The reaction HF(g) → F(surface) + 1/2 H2(g) on 4H-SiC(11-20), clean before adsorbing 3.7 F nm⁻² (1.07 nm² cell) was studied in RPBE//r2SCAN+rVV10 (remark: r2SCAN+rVV10 missed its lab check on metals), where its average ΔE of reaction over the coverage range from zero to the present coverage equals -1.41 eV.
The reaction O(surface) + H2S(g) → S(surface) + H2O(g) on initially bare rutile TiO2(110), after replacing 1.7 O per nm² by S (1.15 nm² cell) was studied in RPBE//r2SCAN+rVV10 (remark: not checked against measurements; sensitive to the slab's thickness), where its average ΔE of reaction over the coverage range from zero to the present coverage equals 0.89 eV and its mean ΔE_rxn from 0.9 nm⁻² up to this coverage equals 0.99 eV.
The reaction OH(surface) + HCl(g) → Cl(surface) + H2O(g) on OH/H-terminated Ge(100)-(2×1), one OH and one H per dimer with the OH all on one side of the row, with 1.6 OH per nm² replaced by Cl (1.28 nm² cell) was studied in rev-vdW-DF2//r2SCAN+rVV10 (remark: r2SCAN+rVV10 missed its lab check on metals), where its average ΔE of reaction over the coverage range from zero to the present coverage equals -0.62 eV and its mean ΔE_rxn from 0.8 nm⁻² up to this coverage equals -0.62 eV.
The reaction 1/2 Br2(g) → Br(surface) on initially clean Si(111)-(2×2) adatom–rest-atom surface after adsorption of 11.7 Br atoms per nm² (1.53 nm² cell) was studied in HSE06//r2SCAN+rVV10 (remark: r2SCAN+rVV10 missed its lab check on metals; a rebuilt layer, which a real surface needn't reach; this coverage is unstable against its neighbours, or a lower structure was missed), where its average ΔE of reaction over the coverage range from zero to the present coverage equals -1.58 eV and its mean ΔE_rxn from 10.4 nm⁻² up to this coverage equals 0.44 eV.
The reaction S(g) → S(surface) on aluminum (100) surface, bare before adsorption, with 12.6 × 10¹⁴ S atoms/cm² adsorbed (1.27 nm² cell) was studied in rev-vdW-DF2//r2SCAN+rVV10 (remark: r2SCAN+rVV10 missed its lab check; a rebuilt layer, which a real surface needn't reach), where its average ΔE of reaction over the coverage range from zero to the present coverage equals -5.04 eV.
Within RPBE//r2SCAN+rVV10, the reaction O(surface) + 2 HBr(g) → 2 Br(surface) + H2O(g) on bare m-ZrO2(001) in a rearranged geometry after 1:2 exchange of oxygen for bromine at 0.9 O sites/nm² (1.07 nm² cell) (remark: not checked against measurements) is found to have an average ΔE of reaction over the coverage range from zero to the present coverage of -2.00 eV.
The reaction N(g) → N(surface) on tungsten (110) surface, bare before adsorption, with 14.2 × 10¹⁴ N atoms/cm² adsorbed (0.85 nm² cell) was studied in RPBE//r2SCAN+rVV10 (remark: r2SCAN+rVV10 missed its lab check; a rebuilt layer, which a real surface needn't reach), where its average ΔE of reaction over the coverage range from zero to the present coverage equals -5.98 eV.
Within rev-vdW-DF2//r2SCAN+rVV10, the reaction HI(g) → I(surface) + 1/2 H2(g) on C54-type TiSi2(001), clean and reconstructed, after I adsorption at 3.8 nm⁻² (1.57 nm² cell) (remark: not checked against measurements; a rebuilt layer, which a real surface needn't reach; r2SCAN+rVV10's magnetism here may be an artefact) is found to have an average ΔE of reaction over the coverage range from zero to the present coverage of -1.97 eV.
The reaction O(surface) + 1/2 S2(g) → S(surface) + 1/2 O2(g) on initially bare tetragonal SrTiO3(001), SrO-ended, after replacing 7.4 O per nm² by S (1.21 nm² cell) was studied in rev-vdW-DF2//r2SCAN+rVV10 (remark: not checked against measurements; a rebuilt layer, which a real surface needn't reach), where its average ΔE of reaction over the coverage range from zero to the present coverage equals 1.46 eV.
Within HSE06//r2SCAN+rVV10, the reaction NH2(surface) + HBr(g) → Br(surface) + NH3(g) on NH2/H-terminated GaN(10-10) (NH2 on every top Ga, H on every top N) with 6.1 NH2 nm⁻² exchanged for Br (0.99 nm² cell) (remark: not checked against measurements) is found to have an average ΔE of reaction over the coverage range from zero to the present coverage of -0.85 eV and a mean ΔE_rxn from 4.1 nm⁻² up to this coverage of -0.46 eV.
The reaction 1/2 H2(g) → H(surface) on bare NbN(100) following hydrogen adsorption, 5.2 × 10¹⁴ cm⁻² H added (0.78 nm² cell) was studied in rev-vdW-DF2//r2SCAN+rVV10 (remark: not checked against measurements; a rebuilt layer, which a real surface needn't reach), where its average ΔE of reaction over the coverage range from zero to the present coverage equals 0.00 eV and its mean ΔE_rxn from 2.6 nm⁻² up to this coverage equals -0.06 eV.
The reaction HF(g) → F(surface) + 1/2 H2(g) on initially bare Rh(111), after adsorbing 5.4 F per nm² (0.75 nm² cell) was studied in rev-vdW-DF2//r2SCAN+rVV10 (remark: r2SCAN+rVV10 missed its lab check; r2SCAN+rVV10's magnetism here may be an artefact), where its average ΔE of reaction over the coverage range from zero to the present coverage equals 0.18 eV.